LAK + Landauer transport run on Σ51 (117)[1-10] symmetric tilt grain boundary in CsCl-type RhAl (remark: the same calculation in r2SCAN missed its lab check on pure metals' clean boundaries) finished: RA product = 2.39 fΩ m², average electron reflection coefficient = 51.6 %, Landauer conductance divided by cross-sectional area = 0.2161 ×10¹⁵ S/m²
PBEsol + Landauer transport run on the Si-terminated fluorite CoSi2(111) / 8.2 B atoms per nm² / Si-terminated fluorite CoSi2(111) junction, listed from the bottom up, close-packed rows parallel, the two leads twinned (remark: the same calculation in r2SCAN missed its lab check on sharp joins of pure metals; an idealized interface) finished: RA product = 1.34 fΩ m², average electron reflection coefficient = 52.8 %, Landauer conductance divided by cross-sectional area = 0.3944 ×10¹⁵ S/m²
LAK + Landauer transport run on hcp Ru(0001) / Y-terminated C15 Al2Y(111) junction, bottom-up, matched 4:1 in-plane cells, ≤ 1.3% lattice strain, aligned close-packed directions (remark: the same calculation in r2SCAN missed its lab check on sharp joins of pure metals; an idealized interface) finished: RA product = 2.65 fΩ m², mean electron reflection probability for incidence from the lower Ru = 85.7 %, mean electron reflection probability for incidence from the upper Al2Y = 40.3 %, Landauer conductance divided by cross-sectional area = 0.2372 ×10¹⁵ S/m²
PBEsol + Landauer transport run on the asymmetric 46.4° grain boundary (12 -11 5)/(16 -3 -5) (Σ29) in fcc Al (remark: the same calculation in r2SCAN missed its lab check; a lower structure may exist) finished: RA product = 0.290 fΩ m², electron reflection coefficient R (mean), (12 -11 5) side incidence = 29.0 %, electron reflection coefficient R (mean), (16 -3 -5) side incidence = 31.6 %, Landauer conductance divided by cross-sectional area = 1.044 ×10¹⁵ S/m²
PBEsol + Landauer transport run on Σ83 (735)[11-2] symmetric tilt grain boundary in rock-salt TaC (remark: the same calculation in r2SCAN missed its lab check on pure metals' clean boundaries) finished: RA product = 1.39 fΩ m², average electron reflection coefficient = 60.8 %, Landauer conductance divided by cross-sectional area = 0.4362 ×10¹⁵ S/m²
LAK + Landauer transport run on the Σ9 (221)[1-10] symmetric tilt grain boundary in bcc Mo (remark: the same calculation in r2SCAN missed its lab check) finished: RA product = 0.943 fΩ m², average electron reflection coefficient = 52.0 %, Landauer conductance divided by cross-sectional area = 0.5518 ×10¹⁵ S/m²
r2SCAN + Landauer transport run on the bcc Mo(110) / B20 RhSi(001) junction, listed from the bottom up, matched at 6:2 surface cells, strained by up to 2.5%, each crystal's close-packed rows turned from the last one's by 13° (remark: this method missed its lab check on sharp joins of pure metals; an idealized interface; sensitive to the cell, as the crystal has few channels) finished: RA product = 17.3 fΩ m², mean electron reflection probability for incidence from the lower Mo = 96.2 %, mean electron reflection probability for incidence from the upper RhSi = 54.5 %, Landauer conductance divided by cross-sectional area = 0.04356 ×10¹⁵ S/m²
LAK + Landauer transport run on fcc Cu(111) – a-W2C – fcc Cu(111) junction, a-W2C melt-quenched and about 10 Å thick, lowest-energy one of 3 small samples, layers from the bottom up, close-packed rows in parallel, electrodes twinned (remark: the same calculation in r2SCAN missed its lab check on sharp joins of pure metals; a learned potential made the glass) finished: RA product = 2.40 fΩ m², average electron reflection coefficient = 72.8 %, Landauer conductance divided by cross-sectional area = 0.3029 ×10¹⁵ S/m²
LAK + Landauer transport run on asymmetric 50.1° grain boundary (2 -3 0)/(-2 8 -7) (Σ39) in fcc Cu (remark: the same calculation in r2SCAN missed its lab check; a lower structure may exist; a form of nearly equal energy has another resistance) finished: RA product = 0.235 fΩ m², average electron reflection coefficient = 21.4 %, Landauer conductance divided by cross-sectional area = 0.9121 ×10¹⁵ S/m²
LAK + Landauer transport run on the fcc Ir(111) / Mo-terminated A15 Mo3Al(001) junction, listed from the bottom up, matched at 15:4 surface cells, strained by up to 1.5%, each crystal's close-packed rows turned from the last one's by 14° (remark: the same calculation in r2SCAN missed its lab check on sharp joins of pure metals; an idealized interface) finished: RA product = 1.89 fΩ m², mean electron reflection probability for incidence from the lower Ir = 82.2 %, mean electron reflection probability for incidence from the upper Mo3Al = 42.0 %, Landauer conductance divided by cross-sectional area = 0.3289 ×10¹⁵ S/m²
r2SCAN + Landauer transport run on fcc Cu(111) – a-Ta3SiN2 – fcc Cu(111) junction, a-Ta3SiN2 melt-quenched and about 10 Å thick, mean of 3 small samples, listed from the bottom up, close-packed rows parallel, the two leads twinned (remark: this method missed its lab check on sharp joins of pure metals; a learned potential made the glass) finished: RA product = 2.63 fΩ m²
PBEsol + Landauer transport run on Σ7 (312) twin boundary in B20 CoSi (remark: the same calculation in r2SCAN missed its lab check on pure metals' clean boundaries; sensitive to the cell, as the crystal has few channels; its magnetic state is unsure) finished: RA product = 32.3 fΩ m², average electron reflection coefficient = 71.0 %, Landauer conductance divided by cross-sectional area = 0.02201 ×10¹⁵ S/m²
PBEsol + Landauer transport run on Σ77 (8-23)[11-2] symmetric tilt grain boundary in fcc Ir (remark: the same calculation in r2SCAN missed its lab check) finished: RA product = 0.424 fΩ m², average electron reflection coefficient = 46.5 %, Landauer conductance divided by cross-sectional area = 1.097 ×10¹⁵ S/m²
LAK + Landauer transport run on fcc Cu(111) / Pd3Si-terminated Fe2P-type Pd2Si(0001) junction, stack given from the bottom upwards, 7:1 matched surface cells, coherency strain up to 1.7%, azimuthal misorientation 10° between successive crystals' close-packed rows (remark: the same calculation in r2SCAN missed its lab check on sharp joins of pure metals; an idealized interface) finished: RA product = 2.01 fΩ m², mean electron reflection probability for incidence from the lower Cu = 74.3 %, mean electron reflection probability for incidence from the upper Pd2Si = 41.2 %, Landauer conductance divided by cross-sectional area = 0.2875 ×10¹⁵ S/m²
LAK + Landauer transport run on twin boundary on the (0001) plane of WC-type TaN (remark: the same calculation in r2SCAN missed its lab check on pure metals' clean boundaries; sensitive to the cell, as the crystal has few channels; may not be converged) finished: RA product = 134 fΩ m², average electron reflection coefficient = 70.8 %, Landauer conductance divided by cross-sectional area = 0.005263 ×10¹⁵ S/m²
LAK + Landauer transport run on (10-12)[1-210] symmetric tilt grain boundary of hcp Hf (remark: the same calculation in r2SCAN missed its lab check) finished: RA product = 1.05 fΩ m², average electron reflection coefficient = 35.9 %, Landauer conductance divided by cross-sectional area = 0.3432 ×10¹⁵ S/m²